Calculated properties

single Co adatom on one pseudomorphic layer of Zn grown on Cu(100) / transition-state theory on PBEsol with r2SCAN+rVV10's prefactor (remark: not checked against measurements; the adatom is metastable, as it's lower once it enters or rearranges the surface; the adatom is partly embedded, or the surface buckles under it; the added element's arrangement is assumed) / jump rate per path along the easiest diffusion direction at 25 °C 1000 s⁻¹ / jump rate per path along the easiest diffusion direction at 100 °C 84000 s⁻¹ / jump rate per path along the easiest diffusion direction at 250 °C 1.3e+07 s⁻¹ / jump rate per path along the easiest diffusion direction at 400 °C 2.1e+08 s⁻¹
4H-SiC, $\mathrm{Ga_{Si}}$-$\mathrm{V_{Si}}$ pair, hh configuration (hexagonal Si site + hexagonal Si site), total magnetic moment 1 μB for q = 0 and 2 μB for q = -1, metastable configuration for q = -1 / HISS (remark: the same atoms are lower as another defect; may be a broken-symmetry spin state; the spin is unsure; the pair isn't bound at some charges; such values missed their lab check) / free-to-bound emission linewidth at 0 K (electron capture in charge state 0) 0.39 eV / emission FWHM at 0 K for hole capture in charge state -1 0.34 eV
elementary step Mo(N(CH$_{3}$)$_{2}$)3(NH$_{3}$)* → Mo(N(CH$_{3}$)$_{2}$)3(NH$_{2}$)* + H* on the Mo/N-terminated β-Mo$_{2}$N(001) surface / RPBE//rev-vdW-DF2 (remark: this method puts whole depositions too far uphill) / reaction energy with each species adsorbed separately -1.02 eV
bond-breaking step MoF$_{6}$* → MoF$_{5}$* + F* on boron-precovered molybdenum (321), 16.2 B nm⁻², slab area 1.11 × 10⁻¹⁴ cm² per cell / rev-vdW-DF2 (remark: this method missed its lab check on clean surfaces' barriers; the surface itself rearranges; the search may have missed a lower arrangement of the layer; DFT didn't follow the whole path) / activation barrier relative to the adsorbed reactant 0.98 eV / transition-state energy relative to the gas-phase reactant -1.02 eV
aqueous cleavage of the Si-O bond of Si-OH at a bridgehead of the cage Si(OSiH2O)3SiH (a cluster model of SiO2) by water, competing associative path, not the lowest found, 3 extra explicit waters, pure water / ωB97M-V/SMD//B3LYP-D4 (remark: this method missed its lab check) / Gibbs energy of activation at 25 °C taken as the largest increase from the reactants or any preceding minimum 85.9 kJ/mol
non-crystalline InGaZnO$_{4}$ formed by cooling at 3 kelvin per picosecond, O atom (of a hydroxyl; neighbours Zn at 2.10 Å (which has 4 O), In at 2.17 Å (5 O), In at 2.65 Å (6 O); H at 0.974 Å; 0.97 Å from the defect) at interstitial H (charge +1; as a hydroxyl; nearest metals Ga at 2.4 Å, Zn at 2.5 Å, In at 2.6 Å, In at 3.1 Å and Zn at 3.1 Å), spectral broadening 1 eV, measured ZnO peak used as the energy calibration standard / r2SCAN with half a core hole (remark: such values missed their lab check; a learned potential made the glass) / oxygen K-edge photoabsorption onset (defined by σ reaching 0.25 Mb) 533.78 eV / O K-edge XAS centroid (528–548 eV) 539.92 eV / O K-edge NEXAFS peak position (1st of 3) 536.1 eV / energy of the 2nd of 3 peaks in the O K-edge XANES 539.5 eV / E$_{peak}$ (O K-edge absorption, peak 3 of 3) 546.6 eV
amorphous In-Ga-Zn oxide (In:Ga:Zn = 1:4:1), O atom (bonded to 1 In and 2 Ga; 2.87 Å from the defect) at an O vacancy (charge +2; the missing O was bonded to 3 Ga; nearest metals Ga at 2.4 Å, Ga at 2.8 Å, Ga at 2.9 Å, Ga at 3.2 Å and Ga at 3.3 Å) / r2SCAN (remark: not checked against measurements; a learned potential made the glass; includes a lasting rearrangement of the glass; without the cell's charged background, about 0.2 eV higher per unit of positive charge; with the core hole its sign may differ) / O 1s binding energy shift in the initial-state approximation, relative to the O mean in the pristine film -0.20 eV / O 1s BE shift (initial state only, same atom, defective minus pristine) 0.21 eV
pristine Ru(0001), band of the antisymmetric deformation of CH3 bonded to N (mixed with the umbrella of CH3 bonded to N; the higher in wavenumber of 2 such; 2 modes per cell) at the reacting site before the step NMe2* → NMe* + CH3* (earlier: NMe2 is adsorbed alone), computational cell 1.0 nm² in area / rev-vdW-DF2 (remark: such values missed their lab check in r2SCAN+rVV10) / mean harmonic wavenumber weighted by IR intensity 1443 1/cm
a-SiO$_{2}$ bearing 4.1 Si–CH$_{3}$ groups per nm², recoil ejection of Si from the surface, Si sitting 5.60 Å below the top atom, 4-fold coordinated to substrate O, kicked straight out along the normal, lateral cell area 1.45 nm², 0 K / r2SCAN molecular dynamics (remark: not checked against measurements; it probably has to squeeze past another atom; a learned potential made the glass; from the kinematics of one elastic head-on hit from behind, so not a sputtering threshold) / E$_{min}$ for He ions to deliver the threshold recoil 62.9 eV / E$_{min}$ for Ne ions to deliver the threshold recoil 28.2 eV / E$_{min}$ for Ar ions to deliver the threshold recoil 28.3 eV / E$_{min}$ for Kr ions to deliver the threshold recoil 36.5 eV / E$_{min}$ for Xe ions to deliver the threshold recoil 47.3 eV / electron beam energy at the knock-on threshold 277 keV
V-for-Zr substitution in amorphous ZrB$_{2}$, average over sites / RPBE on r2SCAN geometries (remark: not checked against measurements; a learned potential made the glass; some hops differ from the host atom's; sites were chosen for an easy hop of the host's atom) / solute–vacancy binding energy for an adjacent Zr vacancy (positive = attraction) -0.11 eV / activation energy of the vacancy hop relative to that of Zr itself (difference in barriers minus vacancy binding) 0.32 eV
Mg_3 adsorbed on C54-phase TiSi$_{2}$(001), clean surface, lowest in energy among the heaped or upright isomers / r2SCAN+rVV10 (remark: the thin slab distorts; the surface is metastable, as it has a lower form) / shortest Mg-Mg distance in the cluster 3.05 angstrom / d$_{min}$ to surface Si 2.68 angstrom / total Bader charge of the cluster 1.82 e / Hirshfeld net spin population N↑ − N↓ of the cluster 0.6 μ_B / cluster–support adhesion energy, E$_{adh}$ (gas-phase cluster fixed in the adsorbed geometry as reference, positive for binding) 2.86 eV
gaseous WCl5(NCO), name: pentachloro(isocyanato)tungsten / binary-encounter-Bethe (BEB) theory on G0W0 levels//ωB97X-D3(BJ) (remark: not checked against measurements) / total electron-impact ionization cross section at 12 eV 0.379 Å² / total electron-impact ionization cross section at 15 eV 3.43 Å² / total electron-impact ionization cross section at 20 eV 9.66 Å² / total electron-impact ionization cross section at 30 eV 18.1 Å² / total electron-impact ionization cross section at 50 eV 24.9 Å² / total electron-impact ionization cross section at 70 eV 26.3 Å²
hydroxylated α-Al$_{2}$O$_{3}$(0001) substrate with 5.1 × 10¹⁴ terminal and 5.1 × 10¹⁴ bridging OH groups per cm², surface Al atom (bonded to 3 O, and to Cl of the adsorbate; 1.7 Å below the adsorbate-free surface's top heavy atom) beside reacted SiH2Cl2 (split into ClH3OSi (with OH from the slab, with no bond to the surface) and Cl (on Al)), coverage 0.73 × 10¹⁴ cm⁻² / HSE06 ΔSCF on r2SCAN+rVV10 geometries (remark: its lab check passed, but had no case like this; other products may be lower) / XPS chemical shift of Al 2p3/2 from the substrate component 0.07 eV
HfZrO4 [Pc], Ga on Hf's site next to Ta on Hf's site, polar orthorhombic phase, Hf and Zr in alternate (001) planes, charge -1, spin 1/2, about C1 symmetry, nucleus: Zr with 7 O at 2.03 to 2.29 Å, 3.44 Å from the atom with the most spin / PBEsol on HSE06 geometries (remark: hardly checked against measurements for such a metal; the isotropic part lacks core polarization) / ⁹¹Zr dipolar hyperfine term T (A∥ = a$_{iso}$ + 2T) -0.73 MHz
amorphous In-Ga-Zn oxide (In:Ga:Zn = 3:1:2), Zn atom (bonded to 5 O; 3.28 Å from the defect) at an O vacancy (charge +2; the missing O was bonded to 2 In and 1 Zn; nearest metals Zn at 2.2 Å, In at 2.6 Å, In at 2.6 Å, Zn at 2.9 Å and In at 3.1 Å) / HSE06 on r2SCAN geometries (remark: such values missed their lab check; a learned potential made the glass) / ⁶⁷Zn C_Q 12.0 MHz
cubic BN, $\mathrm{V_{B}}$-$\mathrm{H_{i}}$ pair, charge -1, spin 1/2, about Cs symmetry, nucleus: B with 4 N at 1.49 to 1.60 Å, 3.06 Å from the atom with the most spin, mean of 2 alike / DD-PBE0 on HSE06 geometries / ¹¹B Fermi contact term A$_{iso}$ -3.11 MHz / ¹¹B anisotropic hyperfine constant b (A∥ = a + 2b) 0.63 MHz / ¹¹B quadrupolar coupling constant C$_{Q}$ -1.09 MHz / atomic spin population (Voronoi partitioning) -0.002 electrons